HSE06 gives the bismuth-tellurium pair (Bi_Si–Te_Si) in diamond cubic Si (charge 0, spin 1/2, about C3v symmetry, nucleus: Si with 4 Si at 2.34 to 2.36 Å, 5.74 Å from the atom with the most spin, mean of 3 alike) (remark: probably depends on the cell's size; the isotropic part lacks core polarization) an isotropic ²⁹Si hyperfine parameter A_iso of -21.6 MHz and an anisotropic ²⁹Si hyperfine constant b (A∥ = a + 2b) of -0.34 MHz.
PBEsol on HSE06 geometries gives molybdenum on the silicon site in 3C-SiC (3C polytype, charge +1, spin 1/2, about D2d symmetry, nucleus: Si with 4 C at 1.87 to 1.90 Å, 3.13 Å from the atom with the most spin, mean of 8 alike) (remark: the isotropic part lacks core polarization) an isotropic ²⁹Si hyperfine parameter A_iso of -42.0 MHz and an anisotropic ²⁹Si hyperfine constant b (A∥ = a + 2b) of -2.83 MHz.
PBEsol on HSE06 geometries predicts that the carbon-potassium pair (C_Si–K_i) in alpha-quartz SiO2 (charge 0, spin 1/2, about C1 symmetry, nucleus: Si with 4 O at 1.59 to 1.64 Å, 2.74 Å from the atom with the most spin) (remark: the isotropic part lacks core polarization) has an isotropic ²⁹Si hyperfine parameter A_iso of -12.7 MHz and an anisotropic ²⁹Si hyperfine constant b (A∥ = a + 2b) of -1.80 MHz.